layered Ruddlesden-Popper perovskite Sr3Hf2O7, orthorhombic Cmc2_1, stress-free, axes of the undistorted Ruddlesden-Popper cell, a ≤ b by DFT-LDA (remark: not checked against measurements) -> mean polar off-centring of hafnium along the a axis 0.015 Å, average polar shift of Hf in the b direction 0.015 Å, average polar shift of Hf in the c direction 0.000 Å, P_ion (formal charges) 5.7 μC/cm2
perovskite-phase SrHfO3 with 2 gallium substituted for hafnium and 1 oxygen vacancy for every 8 formula units, lowest arrangement found, stress-free, space group Amm2, pseudocubic axes a ≤ b ≤ c by r2SCAN+rVV10 (remark: not checked against measurements; includes local shifts around the defects) -> mean polar off-centring of hafnium along the a axis 0.007 Å, average polar shift of Hf in the b direction 0.007 Å, average polar shift of Hf in the c direction 0.000 Å, P_ion (formal charges) 0.9 μC/cm2